Computed values

Crystal; Symmetry; Functional; Result
BaSc2O4; Pnma; r2SCAN; formation energy from the elements -3.6 eV/atom
Ca2PtSi2; C2/m, no. 12; r2SCAN; "average net Bader charge per Ca atom 1.36 e; average net Bader charge per Pt atom -1.80 e; average net Bader charge per Si atom -0.46 e"